Calculated properties

1. tetragonal CoPtNiGa (P4/nmm, tetragonal): DFT-HSE06 (remark: doubtful: it relaxed to a cell whose proportions differ from the given one's by over 8%) frequency of the lowest Γ-point optical mode (negative values denote imaginary frequencies) 56.36 cm^-1
2. cubic ReMn₂Ga (Fm-3m, cubic): DFT-PBEsol frequency of the lowest Γ-point optical mode (negative values denote imaginary frequencies) 116.8 cm^-1
3. rhombohedral Pt₃Tl₂SeS (R3m, rhombohedral): MACE-MPA-0 (machine-learned potential) (remark: doubtful: it relaxed to a cell whose proportions differ from the given one's by over 8%) frequency of the lowest Γ-point optical mode (negative values denote imaginary frequencies) -26.27 cm^-1
4. orthorhombic TiSiO₄ (titanium orthosilicate) (Cmmm, orthorhombic): DFT-PBEsol frequency of the lowest Γ-point optical mode (negative values denote imaginary frequencies) 81.50 cm^-1
5. SnS₂ (tin(IV) sulfide), ultrathin sheet: SevenNet-0 (machine-learned potential) frequency of the lowest Γ-point optical mode (negative values denote imaginary frequencies) 168.8 cm^-1
6. IrTi7 (I4/mmm): SevenNet-l3i5 (machine-learned potential) (remark: doubtful: it relaxed to a cell whose proportions differ from the given one's by over 8%) frequency of the lowest Γ-point optical mode (negative values denote imaginary frequencies) 83.57 cm^-1
7. rhombohedral CdZn₃S₂Te₂ (R3m, rhombohedral): Stillinger-Weber (force field) frequency of the lowest Γ-point optical mode (negative values denote imaginary frequencies) 44.37 cm^-1
8. monoclinic Cd₃Zn₄SSe₆ (Cm, monoclinic): Stillinger-Weber (force field) frequency of the lowest Γ-point optical mode (negative values denote imaginary frequencies) 62.19 cm^-1
9. cubic Ca₂ScAuS₆ (Fm-3m, cubic): PET-OMat-S (machine-learned potential) frequency of the lowest Γ-point optical mode (negative values denote imaginary frequencies) -165.9 cm^-1
10. orthorhombic SrIrFe (Imma, orthorhombic): SevenNet-0 (machine-learned potential) frequency of the lowest Γ-point optical mode (negative values denote imaginary frequencies) -84.40 cm^-1
11. tetragonal TiAgCo₂ (P4/mmm, tetragonal): DFT-PBEsol frequency of the lowest Γ-point optical mode (negative values denote imaginary frequencies) 114.7 cm^-1
12. C10H8Br2Cl2N2Pd (P-1), at 0.5 GPa: r²SCAN+D3(BJ) frequency of the lowest Γ-point optical mode (negative values denote imaginary frequencies) 44.36 cm^-1
13. trigonal Ca₂ZnO₃ (P-3m1, trigonal): MACE-MPA-0 (machine-learned potential) frequency of the lowest Γ-point optical mode (negative values denote imaginary frequencies) 87.22 cm^-1
14. CoNiW2P4 (P-3m1): SevenNet-0 (machine-learned potential) frequency of the lowest Γ-point optical mode (negative values denote imaginary frequencies) 65.13 cm^-1
15. orthorhombic ScZr₂As (Cmcm, orthorhombic): DFT-PBEsol frequency of the lowest Γ-point optical mode (negative values denote imaginary frequencies) 98.97 cm^-1
16. cubic PuPd₃C (Pm-3m, cubic): DFT-PBEsol frequency of the lowest Γ-point optical mode (negative values denote imaginary frequencies) -54.16 cm^-1